DFT results

[rev-vdW-DF2] clean rutile GeO2(110), ordered monolayer of the carboxylic acid C9H18O2 (R-COOH → RCOO* + H*, R = octyl, H* on a surface anion), surface density 3.74 molecules per nm², 2 in each cell (remark: this kind of calculation missed its lab check; sensitive to the slab's thickness; such changes were mostly too negative): work function shift relative to the uncoated surface, from the vacuum potential step in the absence of band bending = -2.50 eV
[r²SCAN on HSE06 geometries] Ge, H at an interstitial site, at the measured lattice, charge 0, spin 1/2, about D3d symmetry, nucleus: Ge with 4 Ge at 2.43 to 2.45 Å, 5.92 Å from the atom with the most spin, mean of 6 alike (remark: this charge is never the stable one; probably depends on the cell's size; the isotropic part lacks core polarization): ⁷³Ge isotropic HF parameter a = -17.9 MHz, ⁷³Ge axial hyperfine parameter b (defined by A∥ = a + 2b) = -0.36 MHz